Simulation summary

Crystal	Space group	Case	Functional	Remark	Electron work function [eV]
hexagonal molybdenum phosphide	-	(11-20) slab, 6.5 Å film	DFT (PBEsol)	-	4.64
C40 tantalum digermanide	-	(0001) slab, 11.2 Å film	rev-vdW-DF2	-	4.54
tetragonal AuLiO	I4/mmm, #139	(1 0 0) slab, 4.6 Å film	DFT (PBE)	-	5.33
tetragonal niobium phosphide (NbP)	I41md, #109	(1 1 0) slab, 7.0 Å film	DFT (PBE)	-	3.98
SrAuSi3	I4mm	(100) surface, 6.7 Å film	DFT (PBE)	-	3.92
Pt2GeCO2	Pc	(010) surface, 16.2 Å film	DFT (PBEsol)	-	4.63
cubic nickel monosulfide (NiS)	Fm-3m, #225	(0 0 1) slab, 14.0 Å film	r2SCAN meta-GGA	-	5.32
WTiO4	Cmmm	(010) surface, 10.3 Å film	optB88-vdW	-	4.85
iron (Fe)	-	(111) slab, about 8 Å thick, with Ag for the outermost Fe	DFT (PBE)	-	4.16
trigonal MoHfCN	P3m1, #156	(11-20) slab, 8.9 Å film	DFT (PBE)	-	4.01
orthorhombic MoWN2	Imm2, #44	(1 0 0) slab, 4.3 Å film	DFT-LDA	-	4.25
Bi2OSe2	-	neutral bismuth monovacancy (V(Bi)) (4-fold site) in a sheet, 20-atom cell	DFT (PBE)	doubtful	5.38